Calculated properties

crystal	symmetry	experiment	method	result
Cs6 Se1 Te2	Immm	-	r²SCAN+rVV10	hole mass (along b) 2.5 m_e; hole mass (along a) 3.5 m_e; hole mass (along c) 3.9 m_e
Ca2 Mo1 O6 U1	R3	-	r²SCAN+U	hole mass (in the ab plane) 3.6 m_e; hole mass (along c) 3.9 m_e
B2 F9 O6 Tm5	C2/c	-	r²SCAN	hole mass (along c) 2.5 m_e; hole mass (along b) 25 m_e
yellow mercuric iodide	Cmc21	HgI2 (phase not stated): hole mass 1.55 m_e (along c, polaron mass, at 5 K or lower, cyclotron resonance), hole mass 1.025 m_e (in the basal plane, polaron mass, at 5 K or lower, cyclotron resonance)	r²SCAN+rVV10	hole mass (along c) 1.4 m_e; hole mass (along b) 1.5 m_e; hole mass (along a) 1.7 m_e
Cl1 H6 K1 N2	C2/c	-	r²SCAN+rVV10	hole mass (at 12° from the normal to the ab plane) 4.8 m_e; hole mass (along b) 6.3 m_e; hole mass (at 12° from a) 11 m_e
Ag1 O4 Se1	Pnma	-	r²SCAN	hole mass (along b) 1.4 m_e; hole mass (along c) 1.9 m_e; hole mass (along a) 2.3 m_e
O6 Pb1 Pu1 Sr2	P21/c	-	r²SCAN	hole mass (along b) 6.5 m_e; hole mass (at 20° from the normal to the bc plane) 12 m_e
C10H10Br2N6O2Zn	P21/m	-	r²SCAN+rVV10	hole mass (at 11° from the normal to the ab plane) 1.8 m_e; hole mass (at 11° from a) 10 m_e
Fr2 O12 Te3 Zr1	R-3m	-	r²SCAN	hole mass (in the ab plane) 6.0 m_e; hole mass (along c) 1.4 m_e
Al1 Mg1 Np1 O6	P-31c	-	r²SCAN	hole mass (in the ab plane) 3.8 m_e; hole mass (along c) 1.6 m_e
I4 Li1 O12 Pd1	P-1	-	r²SCAN+rVV10	hole mass (along [1−10]) 18 m_e; hole mass (at 15° from [111]) 40 m_e
Np1 Pu2 Rb2 S6	C2/m	-	r²SCAN+rVV10	hole mass (along b) 33 m_e; hole mass (along a) 35 m_e
O5 Pr2 S2 Ti2	I4/mmm	-	r²SCAN	hole mass (in the ab plane) 0.46 m_e
Br8 Ca2 Sn1 Sr1	P2/m	-	r²SCAN+rVV10	hole mass (at 12° from [101]) 0.62 m_e; hole mass (along b) 1.4 m_e; hole mass (at 15° from [10−1]) 3.0 m_e
Cl6 In1 K2 Na3	C2/m	-	r²SCAN+rVV10	hole mass (at 14° from c) 1.0 m_e; hole mass (at 14° from the normal to the bc plane) 2.6 m_e; hole mass (along b) 5.6 m_e
Cl5 Cs2 I1 Sn2	Amm2	-	r²SCAN+rVV10	hole mass (along b) 0.12 m_e; hole mass (along a) 0.19 m_e; hole mass (along c) 0.35 m_e
RbMn2PuCl8	R32	-	r²SCAN+U+rVV10	hole mass (in the ab plane) 45 m_e
Ag1 Cu1 F5	P-1	-	r²SCAN	hole mass (at 4° from [01−1]) 0.32 m_e; hole mass (at 8° from [011]) 2.5 m_e; hole mass (at 8° from the normal to the bc plane) 14 m_e
C14H8Cu2N6O	C2/c	-	r²SCAN+rVV10	hole mass (along c) 1.5 m_e; hole mass (along b) 15 m_e; hole mass (normal to the bc plane) 42 m_e
Ge1 Sr1 Te3	P21/c	-	r²SCAN+rVV10	hole mass (along [10−1]) 0.27 m_e; hole mass (along b) 2.7 m_e; hole mass (at 3° from [101]) 3.2 m_e
Co2 O5 Sr2	C2	-	r²SCAN+U	hole mass (at 17° from the normal to the ab plane) 2.4 m_e; hole mass (along b) 3.2 m_e; hole mass (at 17° from a) 4.8 m_e
Li2 N4 Pa1 U1	I-4m2	-	r²SCAN	hole mass (in the ab plane) 0.97 m_e
C17H20Br2O	P21	-	r²SCAN+rVV10	hole mass (along b) 1.4 m_e
monoclinic ferric sulfate	-	-	r²SCAN+U	hole mass (at 12° from the normal to the bc plane) 11 m_e; hole mass (along b) 12 m_e; hole mass (at 12° from c) 24 m_e